First-principles data

compound & case & functional & remark & result \\
\hline
the gas-phase reaction MnCp(CO)2(thf) → MnCp(CO)2 + THF & thf: tetrahydrofuran & ωB97M-V//PBE0-D3(BJ) & this method missed its lab check; unsure, as CCSD(T) disagrees; a ground state's spin is unsure & BDE_298 78.7 kJ/mol; reaction Gibbs free energy at 298 K and 1 bar 20 kJ/mol; reaction Gibbs free energy at 500 K and 1 bar -21 kJ/mol; reaction Gibbs free energy at 700 K and 1 bar -62 kJ/mol \\
the gas-phase reaction InCl2(NSi2H6) → InCl2 + NSi2H6 & NSi2H6: disilylamido & ωB97M-V//PBE0-D3(BJ) & not checked against measurements & BDE_298 314.8 kJ/mol; reaction Gibbs free energy at 298 K and 1 bar 260 kJ/mol; reaction Gibbs free energy at 500 K and 1 bar 220 kJ/mol; reaction Gibbs free energy at 700 K and 1 bar 182 kJ/mol \\
the gas-phase reaction SiCl3(OSiMe3) → SiCl3 + OSiMe3 & - & ωB97M-V//PBE0-D3(BJ) & not checked against measurements & BDE_298 573.5 kJ/mol; reaction Gibbs free energy at 298 K and 1 bar 518 kJ/mol; reaction Gibbs free energy at 500 K and 1 bar 478 kJ/mol; reaction Gibbs free energy at 700 K and 1 bar 439 kJ/mol \\
gas-phase reaction SnCl3(OH) → SnCl2(OH) + Cl & - & ωB97M(2)//PBE0-D3(BJ) & - & BDE_298 355.7 kJ/mol \\
the gas-phase reaction Zn(CF3)Cl → Zn(CF3) + Cl & - & PBE0-D3(BJ) & - & BDE_298 431.3 kJ/mol; entropy of reaction at 298 K and 1 bar 137 J/(mol K) \\
gas-phase reaction ReCl6 → ReCl5 + Cl & - & CCSD(T)//PBE0-D3(BJ) & spin-orbit coupling is treated only roughly; the program warned about an electronic state & BDE_298 108.5 kJ/mol \\
gas-phase reaction Fe(C6H6)(C4H6) → Fe(C4H6) + C6H6 & C4H6: butadiene & ωB97M(2)//PBE0-D3(BJ) & not checked against measurements; far from the other functionals & BDE_298 462.6 kJ/mol \\
gas-phase reaction AlCl(NMe2)2 → Al(NMe2)2 + Cl & - & CCSD(T)//PBE0-D3(BJ) & not checked against measurements & BDE_298 504.8 kJ/mol \\
gas-phase reaction SiMe3Cl → SiMe3 + Cl & - & r2SCAN-D4//PBE0-D3(BJ) & - & BDE_298 481.4 kJ/mol \\
the gas-phase reaction SMe → S + Me & - & CCSD(T)//PBE0-D3(BJ) & not checked against measurements & BDE_298 294.3 kJ/mol \\
gas-phase reaction Ti(NMe2) → Ti + NMe2 & - & ωB97M(2)//PBE0-D3(BJ) & not checked against measurements; a ground state's spin is unsure & BDE_298 273.6 kJ/mol \\
the gas-phase reaction RuH2(CO)4 → RuH(CO)4 + H & - & PBE0-D3(BJ) & not checked against measurements & BDE_298 290.2 kJ/mol; entropy of reaction at 298 K and 1 bar 125 J/(mol K) \\
the gas-phase reaction HfCl3(NHiPr) → HfCl3 + NHiPr & - & PBE0-D3(BJ) & not checked against measurements & BDE_298 418.4 kJ/mol; entropy of reaction at 298 K and 1 bar 186 J/(mol K) \\
gas-phase reaction SiMe3(NEt2) → SiMe2(NEt2) + Me & - & ωB97M(2)//PBE0-D3(BJ) & - & BDE_298 384.7 kJ/mol \\
gas-phase reaction ReCp(CO)2(NH3) → ReCp(CO)2 + NH3 & - & PBE0-D3(BJ) & not checked against measurements & BDE_298 160.4 kJ/mol; entropy of reaction at 298 K and 1 bar 147 J/(mol K) \\
gas-phase reaction Se(iPr)Cl → SeCl + iPr & - & PBE0-D3(BJ) & - & BDE_298 243.6 kJ/mol; entropy of reaction at 298 K and 1 bar 177 J/(mol K) \\
gas-phase reaction Hf(OMe)3(OtBu) → Hf(OMe)3 + OtBu & - & ωB97M-V//PBE0-D3(BJ) & not checked against measurements & BDE_298 496.0 kJ/mol; reaction Gibbs free energy at 298 K and 1 bar 433 kJ/mol; reaction Gibbs free energy at 500 K and 1 bar 385 kJ/mol; reaction Gibbs free energy at 700 K and 1 bar 338 kJ/mol \\
gas-phase reaction Sn(NMe2)(OH)3 → Sn(NMe2)(OH)2 + OH & - & ωB97M-V//PBE0-D3(BJ) & not checked against measurements; unsure, as CCSD(T) disagrees & BDE_298 358.9 kJ/mol; reaction Gibbs free energy at 298 K and 1 bar 313 kJ/mol; reaction Gibbs free energy at 500 K and 1 bar 281 kJ/mol; reaction Gibbs free energy at 700 K and 1 bar 249 kJ/mol \\
the gas-phase reaction Re(CO)4 → Re(CO)3 + CO & - & r2SCAN-D4//PBE0-D3(BJ) & not checked against measurements & BDE_298 221.7 kJ/mol \\
gas-phase reaction PCl2(OiPr) → PCl2 + OiPr & - & ωB97M-V//PBE0-D3(BJ) & not checked against measurements & BDE_298 376.4 kJ/mol; reaction Gibbs free energy at 298 K and 1 bar 319 kJ/mol; reaction Gibbs free energy at 500 K and 1 bar 279 kJ/mol; reaction Gibbs free energy at 700 K and 1 bar 239 kJ/mol \\
gas-phase reaction SeHF → SeH + F & - & ωB97M-V//PBE0-D3(BJ) & - & BDE_298 321.2 kJ/mol; reaction Gibbs free energy at 298 K and 1 bar 288 kJ/mol; reaction Gibbs free energy at 500 K and 1 bar 265 kJ/mol; reaction Gibbs free energy at 700 K and 1 bar 241 kJ/mol \\
the gas-phase reaction S(OH) → S + OH & - & PBE0-D3(BJ) & not checked against measurements & BDE_298 322.8 kJ/mol; entropy of reaction at 298 K and 1 bar 111 J/(mol K) \\
gas-phase reaction WF5(OiPr) → WF5 + OiPr & - & PBE0-D3(BJ) & not checked against measurements & BDE_298 379.8 kJ/mol; entropy of reaction at 298 K and 1 bar 197 J/(mol K) \\
gas-phase reaction TiCl4(NH3) → TiCl4 + NH3 & - & CCSD(T)//PBE0-D3(BJ) & not checked against measurements & BDE_298 65.6 kJ/mol \\
the gas-phase reaction SeHPh → SeH + Ph & - & ωB97M-V//PBE0-D3(BJ) & not checked against measurements & BDE_298 308.9 kJ/mol; reaction Gibbs free energy at 298 K and 1 bar 265 kJ/mol; reaction Gibbs free energy at 500 K and 1 bar 235 kJ/mol; reaction Gibbs free energy at 700 K and 1 bar 205 kJ/mol \\
gas-phase reaction ZrCl3(NHiPr) → ZrCl3 + NHiPr & - & CCSD(T)//PBE0-D3(BJ) & not checked against measurements & BDE_298 407.0 kJ/mol \\
gas-phase reaction WBr → W + Br & - & PBE0-D3(BJ) & a ground state's spin is unsure & BDE_298 343.1 kJ/mol; entropy of reaction at 298 K and 1 bar 88 J/(mol K) \\
gas-phase reaction RuBr → Ru + Br & - & ωB97M-V//PBE0-D3(BJ) & not checked against measurements; spin-orbit coupling is treated only roughly & BDE_298 314.4 kJ/mol; reaction Gibbs free energy at 298 K and 1 bar 285 kJ/mol; reaction Gibbs free energy at 500 K and 1 bar 265 kJ/mol; reaction Gibbs free energy at 700 K and 1 bar 244 kJ/mol \\
gas-phase reaction SiMe3Cl → SiMe2Cl + Me & - & ωB97M-V//PBE0-D3(BJ) & - & BDE_298 397.7 kJ/mol; reaction Gibbs free energy at 298 K and 1 bar 346 kJ/mol; reaction Gibbs free energy at 500 K and 1 bar 311 kJ/mol; reaction Gibbs free energy at 700 K and 1 bar 276 kJ/mol \\
the gas-phase reaction In(NMe2)2(OiPr) → In(NMe2)2 + OiPr & - & CCSD(T)//PBE0-D3(BJ) & not checked against measurements; the program warned about an electronic state & BDE_298 314.2 kJ/mol \\
gas-phase reaction Hf(NMe2)3(OMe) → Hf(NMe2)3 + OMe & - & PBE0-D3(BJ) & not checked against measurements & BDE_298 478.7 kJ/mol; entropy of reaction at 298 K and 1 bar 157 J/(mol K) \\
gas-phase reaction ZrCpCl3 → ZrCl3 + Cp & - & ωB97M(2)//PBE0-D3(BJ) & not checked against measurements & BDE_298 425.6 kJ/mol \\